Calculated properties

HfNb2O9Pb3 (space group Cmmm), +1.2% biaxial strain in the (001) plane by PBE (remark: doubtful) -> energy relative to the unstrained cell 4.246 meV/atom
MgCdZnSe3 (space group P3m1), on the lattice of MgCdZnS3 by PBEsol -> mean electronic relative permittivity 6.377, long-wavelength refractive index (mean over directions) 2.525
CHf (space group P3m1) by optB88-vdW -> volume 14.5 Å³ per atom
Al2AsGa3Sb4 (space group Cm) by PBEsol -> volume 27.6 Å³ per atom
MnPS3 (space group C2/m), +2.4% biaxial strain in the (001) plane by TASK -> net moment 0.00 μB per atom
ZrTe2 (space group P-3m1), +2% biaxial strain in the (0001) plane by optB88-vdW -> density of states within about 0.2 eV of the Fermi level 0.266 states/eV per atom, mean Fermi velocity 3.766 10⁵ m/s, energy relative to the unstrained cell 6.161 meV/atom, mean in-plane stress, positive in tension 1.580 GPa
Bi5GaIn4 (space group R3m), +0.75% biaxial strain in the (0001) plane by PBE+D4 (remark: doubtful) -> density of states within about 0.2 eV of the Fermi level 0.138 states/eV per atom
GaSbSe2Te (space group R3m) by PET-OMat-S+D3(BJ) (machine-learned potential) (remark: without LO-TO splitting) -> top optical phonon 215 cm⁻¹